r²SCAN+D3(BJ) gives α-Li3N(10-10) surface (12.5 Å slab) an E_vac − E_CBM of 1.64 eV.
HSE06@PBE predicts that AlCInTe(11-20) surface (space group R3m, no. 160) (7.7 Å slab) has an E_vac − E_CBM of 3.69 eV.
PBE+rVV10L gives the point defect Te_Hf^× in a sheet of Hf2S4Te2Zr (36-site supercell) an E_vac − E_CBM of 4.91 eV.
LAK gives the (110) surface of NbN (space group I41md) (7.1 Å film) an E_vac − E_CBM of 2.59 eV.
r²SCAN+D3(BJ) gives a sheet of Ga2TeSe (space group P63mc) (1 layer) (remark: doubtful) an E_vac − E_CBM of 3.60 eV.
PBE+D3 predicts that AlAs3GaIn(100) surface (space group Imm2, no. 44) (8.3 Å slab) has an E_vac − E_CBM of 3.94 eV.
HSE06@PBE predicts that a two-dimensional crystal of ordered W0.5Mo0.5Se2 (space group Pmmn, no. 59) (1-layer) has an E_vac − E_CBM of 3.28 eV.
HSE06@PBE gives wurtzite GaP(10-10) surface (6.6 Å slab) an E_vac − E_CBM of 3.55 eV. In the lab, GaP (F-43m) shows an electron affinity of 3.7 eV.
PBE gives the (11-20) surface of Ga2NAs (space group P3m1) (5.4 Å film) an E_vac − E_CBM of 4.40 eV.
LDA gives a two-dimensional crystal of MoS3Se3W2 (remark: doubtful) an E_vac − E_CBM of 4.00 eV.
HSE06 predicts that the (010) surface of InTe (space group C2/m) (8.9 Å film) has an E_vac − E_CBM of 4.24 eV.
rSCAN gives a two-dimensional crystal of Bi4SSe3Te2 (space group C2/m, no. 12) (2L) an E_vac − E_CBM of 4.86 eV.